First-principles data

When Mo(CH2CHCHCH2)3 (g) + 3 CH3CH2OH (g) = Mo (s) + 3 CH3CHO (g) + 6 C2H4 (g) is calculated with ωB97M-V with measured sublimation enthalpies (remark: this method missed its lab check), the ΔH_rxn(298 K) is 1.21 eV.